DFT results

Q: What does HSE06@PBE give for a two-dimensional structure of SSeW (-0.5% biaxial strain in its plane)?
A: The electron affinity is 3.3 eV.